Computed values

formula  space group  system  method  remark  result
Pd2Al3  P-3m1  O at an interstitial site, displacing one Pd atom from its lattice site  PBEsol  not checked against measurements; a lower pair with a displaced host atom isn't counted  ΔE_f relative to the most stable O site (Pd-rich limit set by E_f = 0 for a native defect) 0.00 eV; ΔE_f relative to the most stable O site (Al-rich limit set by E_f = 0 for a native defect) 0.49 eV; defect formation energy relative to the lowest-energy O site, with chemical potentials halfway between their extremes 0.04 eV
Cu2Al3  P-3m1  O at an interstitial site complexed with an Al vacancy, vacant Al 1a site  PBEsol  not checked against measurements; a lower pair with a displaced host atom isn't counted; only metastable, as the same atoms are lower as a pair  ΔE_f relative to the most stable O site (Cu-rich limit set by E_f = 0 for a native defect) 1.36 eV; ΔE_f relative to the most stable O site (Al-rich limit set by E_f = 0 for a native defect) 1.83 eV; defect formation energy relative to the lowest-energy O site, with chemical potentials halfway between their extremes 1.49 eV